First-principles data

potassium aurate (space group No. 71), ion: K, by: vacancy, directions: 1 by r²SCAN+rVV10 (on a learned potential's structures, which DFT didn't relax again where its forces were small, with any size correction from that potential's own relaxations) -> K vacancy migration barrier along the lowest-energy path 0.30 eV